Calculated properties

optB88-vdW predicts that tetragonal zirconium germanate (No. 115) has an electron band mass of 0.26 m0.
DFT (LDA) gives Zr2PO (R-3m) (at 7.5 GPa) (remark: doubtful: the average over energy may be far from the value at the Fermi level itself, and can even change the other way) an electronic density of states near the Fermi level (within about 0.2 eV) of 0.510 states/eV per atom.
DFT (r2SCAN) predicts that tetragonal Pb2HfTiO6 (No. 107) has a V/N of 13.3 Å3/atom.
DFT (LDA) predicts that trigonal bismuth bromide (No. 162) has a reciprocal of the direction-averaged inverse hole effective mass of 1.213 m0.